α-cristobalite SiO2(101) with 4.9 single silanols per nm², reaction O-AlMe2* → O-Al(CH2)* + CH4 (hydrogen transfer between ligands; following O-H* + AlMe3 → O-AlMe2* + CH4; the grafted Al is bonded to one O and one OH of the surface), 1.63 nm² cell; rev-vdW-DF2//r2SCAN+rVV10 (remark: not checked against measurements; a lower path may exist); activation energy E_a: 2.98 eV
the gas-phase reaction Al(tBu)3 + H2O → Al(tBu)2(OH) + isobutane; r2SCAN-D4//PBE0-D3(BJ) (remark: not checked against measurements); enthalpy change of the reaction at 298 K: -178.8 kJ/mol
loss of one F atom from adsorbed CF3 to the W(110) surface, leaving CF2* and F*; optB88-vdW//rev-vdW-DF2 (remark: not checked against measurements); ΔE of reaction with adsorbates at infinite separation: -0.94 eV
wurtzite GaN with Sc on 33.3% of the cation sites, (0001) film at +1% biaxial strain, one quasi-random Ga32Sc16N48 cell, single domain; r2SCAN+rVV10 (remark: not checked against measurements); C11: 278 GPa; C12: 136 GPa; C13: 122 GPa; C33: 210 GPa; C44: 83 GPa
gas-phase ion-pair formation e⁻ + tBuCHO → (CH3)2CCHO⁺ + CH3⁻ + e⁻, parent molecule: 2,2-dimethylpropanal; PBE0-D3(BJ)//ωB97X-D3(BJ) (remark: not checked against measurements); E_th (thermochemical, 0 K): 11.34 eV
a free-standing (100) film of 6 cation layers cut from monoclinic (P21/c) Hf0.5Zr0.5O2, Hf and Zr in alternate planes, with 1 × (O replaced by 2 Cl) on each face per 27 Å² cell; HSE06 on r2SCAN+rVV10 geometries (remark: not checked against measurements; the k-mesh can miss a band edge); IP (average of both sides): 8.67 eV; average electron affinity (EA) of the top and bottom surfaces: 4.36 eV; theoretical E_g (counting any surface states): 4.31 eV
Cl2 on the 0.5 ML threefold-O (2×1) precovered Mo(110) surface, coverage 0.89 per nm², reacted: split into 2 × Cl (on Mo), 1 Cl-Cl bond opened; r2SCAN+rVV10; Bader net charge of the original adsorbate: -1.09 e; change in surface work function due to the adsorbate: 0.09 eV
Si-Cl hydrolysis of SiH2(SiH3)-Cl by H2O (halogen-etched Si cluster model, aqueous), associative pathway in pure water, 3 extra explicit H2O; r2SCAN-D4/SMD//B3LYP-D4 (remark: this method missed its lab check; the change with temperature is unreliable; rough, as its top isn't a saddle); log10 k (Eyring, per bond, k in s⁻¹, 80 °C, pure water): 8.4; log10 k (Eyring, per bond, k in s⁻¹, 160 °C, pure water): 8.0